Computed values

We ran r²SCAN on TiMo5 [Cmmm] and found that its bulk modulus B_0 is 245 GPa.

We ran r²SCAN on Al5AgPtSr [Imm2, no. 44] and found that its E_f is -0.54 eV atom⁻¹.